| crystal | space group | case | theory | remark | result |
|---|---|---|---|---|---|
| bare RuAl(110) | - | surface Al atom (bonded to 6 Ru and Al, and to O of the adsorbate; 0.1 Å above the adsorbate-free surface's top heavy atom; one of 2 alike) beside reacted O2 (split into 2 × O (on Al and Ru)), coverage 1.00 per nm² | r²SCAN on r²SCAN+rVV10 geometries | other products may be lower | Bader charge of Al (ground state) 1.95 e; Bader charge of Al (with the core hole, counting its charge) 0.88 e |
| the reaction CH2CO* → CH2* + CO* on Co(0001) | - | - | rev-vdW-DF2 | - | C-C distance in the transition state (breaking bond) 1.73 Å; magnitude of the transition state's imaginary frequency (rigid slab) 339 cm-1; net Bader charge on the adsorbate in the transition state -0.54 e |
| the gas-phase dissociation NsBu2⁺ (rearranged) → CH3CHNCH(CH3)CH2CH3 + C2H5⁺ | - | parent molecule: di-sec-butylaminyl radical | ωB97M-V//ωB97X-D3(BJ) | not checked against measurements | dissociation energy at 0 K 4.25 eV |
| a-SiO2 with 4.1 surface OH sites per nm² | - | band of the rock of CH3 bonded to Si (the 2nd highest in wavenumber of 3 such; one mode per cell) at the reacting site after the step O-H* + SiMe3(NMe2) → O-SiMe2(NMe2)* + CH4, cell covering 1.5 square nanometres | rev-vdW-DF2 | such values missed their lab check in r2SCAN+rVV10; one small patch, and a learned potential made the glass; the product may have lower forms | harmonic wavenumber 727 cm-1 |
| orthorhombic TiSi2 | #70 | freestanding (010) thin film (t = 0.41 nm), a < b < c setting, 6 atomic planes, Si-terminated top and bottom, as-cut spacing of 0.72 Å to the next Ti plane, 300 K, I ∥ [10-1] | PBEsol on rescaled r²SCAN geometries | not checked against measurements; partly reconstructed from the ideal cut; very sensitive to the Fermi level | ballistic conductance per width (Fermi level shifted by -0.2 eV) 2.36 G₀/nm; ballistic conductance per width (Fermi level shifted by -0.1 eV) 2.18 G₀/nm; ballistic conductance per width (Fermi level shifted by +0.1 eV) 0.982 G₀/nm; ballistic conductance per width (Fermi level shifted by +0.2 eV) 1.15 G₀/nm |
| *RhCl2 → *RhCl + *Cl on Rh(111) predosed with silicon to 15.9 atoms nm⁻² | - | 1.01 nm² of surface per periodic cell | harmonic transition-state theory on r²SCAN+rVV10//rev-vdW-DF2 | the same calculation in rev-vdW-DF2 missed its lab check on clean surfaces' barriers; the slab's lower magnetic state isn't used | log10 of the backward rate constant in s⁻¹ (300 °C, per site at unit coverages) 9.1 |
| bare Ru(0001) surface | - | reaction Ru(tmm)(CO)3 → Ru(tmm)(CO)2* + CO* (Ru(tmm)(CO)3 = tricarbonyl(trimethylenemethane)ruthenium) at a full inhibitor layer of benzaldehyde (bound by benzaldehyde → C7H5O* + ½ H2; 2.5 per nm²), less one molecule per cell,, 1.57 nm² supercell, gas pressure 10 Pa | transition-state theory on r²SCAN+rVV10 | not checked against measurements; from a constrained structure, not a true saddle; the inhibitors move aside, over an unknown barrier; the rate leaves out the wait in a deeper state, so may be far too fast; the top may be a constrained point on the way into the layer; with estimated vibrations | log10 of the prefactor of the reaction from the adsorbed state in s⁻¹ (250 °C) 12.1; log10 of the rate constant of the reaction from the adsorbed state in s⁻¹ (250 °C) 7.9 |
| orthorhombic IrSi | #62 | Ir_Si–V_Si defect complex | r2SCAN | this method missed its lab check on diffusion in compounds; the perfect crystal would probably distort at 0 K; a lower path may exist; the crystal distorts easily, so it may depend on the cell; may not be converged with the cell's size | activation energy of diffusion, formation plus migration (along a, stoichiometric crystal at 300 °C) 4.93 eV; activation energy of diffusion, formation plus migration (along c, stoichiometric crystal at 300 °C) 4.93 eV |
| amorphous In-Ga-Zn oxide (In:Ga:Zn = 4:2:3) | - | In atom (with a share of the trapped electrons; neighbours O at 2.13, 2.18, 2.19 and 2.32 Å; nearest metal In at 2.72 Å; 3.2 Å from the defect) at interstitial H (charge -1; as a hydroxyl; nearest metals Zn at 2.4 Å, Ga at 2.5 Å, Zn at 3.0 Å, In at 3.2 Å and Ga at 3.3 Å) | r²SCAN ΔSCF | not checked against measurements; a learned potential made the glass; it may ionize in a larger cell; metals trap two of the electrons, and in HSE06 such forms are almost never as stable as charge +1; includes a lasting rearrangement of the glass; without the cell's charged background, about 0.2 eV higher per unit of positive charge | core-level In 3d binding-energy shift (relative to its element's mean in the defect-free film) -0.46 eV |
| amorphous InGaZnO4 | - | Zn atom (bonded to 4 O; 2.69 Å from the defect) at interstitial H (charge +1; as a hydroxyl; nearest metals Ga at 2.3 Å, In at 2.6 Å, Ga at 2.6 Å, Zn at 2.7 Å and Ga at 2.9 Å) | r2SCAN | not checked against measurements; a learned potential made the glass; without the cell's charged background, about 0.2 eV higher per unit of positive charge; with the core hole its sign may differ | initial-state Zn 1s binding-energy shift (relative to its element's mean in the defect-free film) 0.07 eV; initial-state Zn 1s binding-energy shift (relative to the same atom without the defect) 0.15 eV |
| second transition state in the aqueous cleavage of the Si-N bond of SiH-NH at a corner of the cage Si4(NH)6, whose other corners bear H (a cluster model of silicon nitride) by HF | - | 3 further explicit waters, etchant at 1 mol/L, associative path; at this point: Si-N breaks | ωB97M-V/SMD//B3LYP-D4 | - | Si-N Wiberg bond order (bond to the leaving group) 0.21; intrinsic atomic orbital charge on the central Si 1.56 e; intrinsic atomic orbital charge on the leaving N -0.99 e |
| amorphous In-Ga-Zn oxide (In:Ga:Zn = 5:1:6) | - | In atom (bonded to 6 O at 2.08 to 2.44 Å), defect-free, quenched sample 1 | LAK on r²SCAN geometries | such values missed their lab check, which had only other elements; a learned potential made the glass | quadrupole coupling C_Q of ¹¹⁵In -203 MHz |
| o-Hf0.5Zr0.5O2 (Pca2₁, polar) with 3.12% of O sites vacant and uncompensated | - | coherently strained (001) film, +2% biaxial, disorder represented by one Hf16Zr16O62 quasirandom cell, single ferroelectric domain, 1-axis long, 3-axis parallel to the fluorite-referenced polarization | r2SCAN | not checked against measurements | elastic constant C44 85 GPa; elastic constant C55 69 GPa; elastic constant C66 106 GPa |
| Cu3Pd | Pm-3m | slip by 1/6[11-2] on (111), between atomic planes 2.12 Å apart | RPBE on r²SCAN geometries | not checked against measurements | unstable stacking fault energy (relaxed only along the normal) 157 mJ/m²; fault energy after the whole slip (relaxed only along the normal) 102 mJ/m² |
| CuAl2 | I4/mcm | free-standing 0.6 nm diameter [100] nanowire, 12 atoms per repeat, as Al8Cu4 | PBEsol on rescaled r²SCAN geometries | not checked against measurements; partly reconstructed from the ideal cut | excess energy over the bulk crystal (0 K) 0.960 eV/atom; excess energy per nominal surface area (0 K) 1.61 J/m² |
| gas-phase dissociative ionization e⁻ + GaMe(NMe3) → Ga(NMe3)⁺ + CH3 + 2 e⁻ | - | - | CCSD(T)//ωB97X-D3(BJ) | not checked against measurements | thermochemical threshold energy at 0 K 7.35 eV |